Simulation summary

Task: estimate the DFT-r2SCAN result for a nearest-neighbor Ta_Hf–Nᵢ pair in baddeleyite-type HfO₂ (lowest-energy structure taken separately for each charge) (remark: the pair may not be bound; the supercell may bias an open shell's anisotropy; not checked against measurements).
Answer: lowest of the three principal elastic dipole components, charge +3, Fermi level pinned to the VBM (positive = lattice dilation) -3.3 eV, second-largest principal value of the elastic dipole tensor P_ij at q = +3 with the Fermi level at the valence band edge (positive sign for expansion) 4.7 eV and largest eigenvalue of the defect force-dipole tensor at charge +3, with the Fermi level at the valence band edge (positive when the defect expands the lattice) 8.8 eV

Task: estimate the HSE06-D3(BJ)//r2SCAN+rVV10 result for the etch reaction LiF(s) + CF3COOH(g) → Li(CF3COO)(g) + HF(g) of LiF bulk phase [Fm-3m] (remark: only r2SCAN+rVV10 has a lab check's verdict).
Answer: overall reaction energy per removed atom 2.46 eV

Task: estimate the r2SCAN+rVV10//rev-vdW-DF2 result for the reaction Ni(dmap)2* → Ni(CH3N(CH3)CH2C(CH3)O)(dmap)* + H* on Al/Ni-terminated NiAl(110) precovered with 1.2 dmap per nm² (1.64 nm² cell, dmap: 1-dimethylamino-2-propoxide) (remark: the same calculation in rev-vdW-DF2 missed its lab check on clean surfaces' barriers; the layer has a lower arrangement that the search missed; the search may have missed a lower arrangement of the layer).
Answer: activation energy from the adsorbed reactant 1.34 eV

Task: estimate the DD-PBE0 on HSE06 geometries result for a nearest-neighbor Ga_Si–S_Si pair in Si (charge 0, spin 1/2, about C3v symmetry, nucleus: Si with 4 Si at 2.36 Å, 4.5 Å from the atom with the most spin, mean of 3 alike) (remark: probably depends on the cell's size; the isotropic part lacks core polarization).
Answer: ²⁹Si a_iso -9.01 MHz and ²⁹Si anisotropic hyperfine parameter b (with A∥ = a + 2b) 0.05 MHz